Simulation summary

We ran transition-state theory on ωB97M-V//r2SCAN+rVV10 on the reaction O-H* + GaMe3 → O-GaMe2* + CH4 (GaMe3 = trimethylgallium) at a full inhibitor layer of butanethiol (bound by BuSH + OH* → C4H9S* + H2O; 3.3 per nm²) on amorphous HfO2 with 6.7 OH per nm² (1.19 nm² cell, gas at 10 Pa) (remark: not checked against measurements; one patch of a glass that a learned potential made; with estimated vibrations) and found that its log10 of the net rate per site in s⁻¹, ignoring competing reactions (150 °C) is -5.7, its log10 of the net rate per site in s⁻¹, ignoring competing reactions (250 °C) is -5.2 and its log10 of the net rate per site in s⁻¹, ignoring competing reactions (350 °C) is -4.8.